Calculated properties

With optB86b-vdW, we obtain for Al3CuPt4 in P4/mmm, no. 123 (on the lattice of Ni4CuAl3) a near-Fermi-level density of states (DOS, window half-width ≈ 0.2 eV) of 0.343 states/eV per atom.
With MACE-MPA-0 (machine-learned potential), we obtain for TlAg2PBr6 in R-3, no. 148 a mean atomic volume of 33.3 Å³ per atom.
Calculations on Al4Ga2P3As3 in P3m1, no. 156 with GFN1-xTB (tight binding) yield a softest optical mode frequency at q = 0 (negative if unstable) of 37.87 cm^-1.
With MACE-MPA-0 (machine-learned potential), we obtain for YAsTe in P4/nmm, no. 129 a formation energy per atom of -1.18 eV atom⁻¹.
Calculations on V3WC4 in Pmm2, no. 25 with MACE-MPA-0 (machine-learned potential) yield a mean atomic volume of 9.6 Å³ per atom.
Calculations on Zr2ZnC in P63/mmc with DFT (PBEsol) yield a bulk modulus B of 116 GPa.
With DFT (PBEsol), we obtain for Cu4W in I4/mmm, no. 139 a single-crystal elastic constant C33 of 235.4 GPa, a single-crystal elastic constant C44 of 114.7 GPa, a polarization-averaged intraband plasma energy of 6.351 eV, an ω_p (basal plane) of 7.151 eV, a c-axis Drude plasma frequency of 4.329 eV and a product of resistivity and electron mean free path, averaged over directions of 9.354 10⁻¹⁶ Ω m².
Calculations on IrWTa2 in Fm-3m, no. 225 with AM05 yield a softest optical mode frequency at q = 0 (negative if unstable) of 141.3 cm^-1.